Within RPBE at r2SCAN's lattice, the (B_Al–Nᵢ) defect complex in aluminum nitride (AlN) (defect charge -1, Cs point symmetry) is found to have a minimum N-B bond distance at the defect site of 1.477 Å.